DFT-r2SCAN gives Pd3Pt3Sn2Si (P-62m) a formation energy from the elements of -0.60 eV per atom. DFT-r2SCAN gives RbCsTe2O2F10 (P1) a B0 of 14 GPa. DFT-r2SCAN gives the bismuth monotelluride(0001) surface (R-3m) a γ_surf of 0.05 J m⁻². DFT-HSE06 predicts that zinc monoxide (Immm) has a computed Eg of 2.15 eV. Experiment gives ZnO (phase not stated) a band gap of 3.2 eV (probably optical gap). DFT-r2SCAN predicts that the (11-20) surface of Nb3Mo2Si3C (P63/mcm) has a work function of 4.49 eV. DFT-r2SCAN gives PtTi5B8 (P-6m2) (element: Pt) a surface energy for the energetically favored orientation and termination of 1.80 J m⁻², a work function of the most stable termination of the lowest-energy surface of 4.29 eV and an exposed Pt fraction on the most stable surface (top view) of 98 %. DFT-HSE06 gives CrO5P (P4/n) a computed smallest direct band-gap energy Eg,dir of 3.52 eV. DFT-r2SCAN predicts that Co35NbY12B24 (Cmmm) has a volume of 10.9 Å³/atom. r2SCAN+rVV10 predicts that the (11-23) surface of (SF6)(F2) (R-3) has a γ_surf of 0.09 J m⁻². r2SCAN+rVV10 gives CdY5Si6Te18 (P321) a computed Eg of 0.00 eV. DFT-r2SCAN predicts that Ni5Co4Ti (Cmmm) has a formation energy from the elements of -0.15 eV per atom. DFT-r2SCAN gives RuPtBi12Y2O24 (P-1) a ρ_calc of 8.33 g cm⁻³, an energy above the lowest-energy combination of other phases of 71 meV per atom and a cohesive energy Ec of 4.40 eV per atom. DFT-r2SCAN predicts that the Pd13MgCa2Si2(116) surface (I4mm) has a γ_surf of 1.45 J m⁻². DFT-r2SCAN gives Sn3Pt10Co2Ca (P4/mmm) a maximum local magnetic moment of 1.96 μB, a volume magnetization μ0M of 0.00 T, an abs((N_↑ − N_↓)/(N_↑ + N_↓)) at EF of 0.00 % and an E(lowest non-FM order) − E(FM) of -23 meV per magnetic atom. r2SCAN+rVV10 predicts that Ge4SeS3 (P-1) has a B0 of 30 GPa. DFT-HSE06 gives TcLi47O23N (Pm) a computed Eg of 2.66 eV.